amorphous 1:2:1 indium-gallium-zinc oxide, Ga atom (neighbours O at 1.83, 1.85 and 1.89 Å; H at 1.60 Å; nearest metal Ga at 3.17 Å; 1.6 Å from the defect) at an O vacancy holding one H (charge 0; as H on metal; the missing O was bonded to 1 In, 2 Ga and 1 Zn; nearest metals Ga at 1.7 Å, In at 1.8 Å, Ga at 2.1 Å, Zn at 2.6 Å and Zn at 3.6 Å)
functional: LAK on r²SCAN geometries
remark: a learned potential made the glass; this form is never the stable one in HSE06
integrated s spin density within the atom's PAW sphere: 0.026 electrons
p spin population ρp inside the atom's PAW sphere: 0.038 electrons
d-orbital spin population in the atom's PAW sphere: 0.005 electrons

sodium interstitial in amorphous Al2SiO5, charge state q = +1, lowest-energy site per supercell, averaged over supercells
functional: DFT (r2SCAN)
remark: a learned potential made the glass
Bader charge of Na: 0.90 e
total magnetic moment: 0 μB

Cu [Fm-3m, no. 225], freestanding 1.07-nm-thick (100)-oriented thin film, 6 atomic layers thick, top surface covered by an ordered fluorine overlayer at 7.8 atoms nm⁻², T = 300 K, current ∥ [001]
functional: RPBE on rescaled r²SCAN geometries
remark: not checked against measurements
G_ball/W (ΔEF = -0.2 eV): 9.36 G₀/nm
G_ball/W (ΔEF = -0.1 eV): 8.09 G₀/nm
G_ball/W (ΔEF = +0.1 eV): 10.1 G₀/nm
G_ball/W (ΔEF = +0.2 eV): 11.6 G₀/nm

Ag6 cluster adsorbed on clean ZrN(100), lowest-energy structure found, unreacted with the surface
functional: RPBE
remark: the same calculation in r2SCAN+rVV10 missed its lab check; a larger cell may hold a lower, longer shape; the program warned about an electronic state; a cluster changed between flat and heaped in this method
dissociation energy for loss of one atom as an isolated adatom: 0.34 eV

Si2ON2 [Cmc2_1, no. 36], substitutional Pt on the Si site
functional: r²SCAN with HSE06 band edges
minimum stable charge state: -4 e

Pt3Ge2 [Cmcm, no. 63], r2SCAN-relaxed structure, a < c < b
functional: hybrid DFT (HSE06)
ballistic conductance per unit area across the (001) plane: 0.515 ×10¹⁵ S/m²
ballistic conductance per unit area across the (100) plane: 0.742 ×10¹⁵ S/m²
ballistic conductance per unit area across the (010) plane: 0.498 ×10¹⁵ S/m²
ballistic conductance per unit area across the (110) plane: 0.722 ×10¹⁵ S/m²
ballistic conductance per unit area across the (101) plane: 0.695 ×10¹⁵ S/m²
ballistic conductance per unit area across the (011) plane: 0.507 ×10¹⁵ S/m²

α-cristobalite SiO2(101) with 4.9 Q³ silanols/nm², W atom (in F5W; bonded to 5 F, and to O of the surface) of the adsorbed product of the step O-H* + WF6 → O-WF5* + HF, adsorbate coverage of 0.61 per nm²
functional: PBEsol ΔSCF on r²SCAN+rVV10 geometries
remark: its lab check passed, but had no case like this; its calibration, in a metal, may not carry over; the product may have lower forms; less sure, as electrons probably drifted into a level that the hole pulls down; functionals disagree widely; less sure for a transition metal in a compound
tungsten 4f7/2 ionisation energy referred to the adsorbate-free surface's vacuum level after calibration against a single measured line: 43.39 eV

reaction CHFCl2(g) + e⁻ → CFCl2⁺(g) + H⁻(g) + e⁻
functional: CCSD(T)//ωB97X-D3(BJ)
remark: not checked against measurements
thermochemical threshold Eth(0 K): 11.63 eV

gas-phase reaction ScCl2I → ScCl2 + I
functional: PBE0-D3(BJ)
remark: not checked against measurements
bond dissociation enthalpy, ΔH_298: 347.1 kJ mol⁻¹
ΔS(298 K, 1 bar) for the reaction: 125 J/(mol K)

aqueous Hf-O scission with OH⁻ as the etching species (Hf(OH)3-OHf(OH)3 cluster for HfO2), extra explicit H2O: 2, etchant: 1 mol/L, reaction type: hydrolysis
functional: PBE0-D3(BJ)/SMD//B3LYP-D4
remark: this method missed its lab check; the metal has fewer neighbors than in many solids, so may react far more easily than its film; the metal may hold too few waters; ωB97M-V's barriers on metals are below measured ones; forms with a further bridge, which can be much lower, were left out
Gibbs free energy barrier at 25 °C (largest rise from the reactants or any preceding minimum): 50.2 kJ mol⁻¹
log10 of the reaction rate per bond in 1/s from the Eyring equation at 25 °C with 1 M etchant: 4.0

hydroxylated monoclinic HfO2(-111), with 2.3 terminal OH and 2.3 bridging OH per nm², O atom (bonded to C; accepting an H bond from O; one of 2 alike) of intact adsorbed W(CO)6, coverage 0.76 per nm²
functional: r²SCAN+rVV10
remark: a bond of the surface opens
d_O-C: 1.16 angstrom
H-to-acceptor distance in the hydrogen bond received from oxygen: 2.07 angstrom
height above the topmost non-hydrogen atom of the adsorbate-free surface: 2.2 angstrom

layered hexagonal GaN alloyed with Zn and Mo (12.5% and 4.17% of the cation sublattice, respectively), flat layers imposed, fully relaxed, single Ga40Zn6Mo2N48 SQS
functional: DFT (r2SCAN)
remark: not checked against measurements
relative energy (wurtzite phase = 0): 371.9 meV per formula unit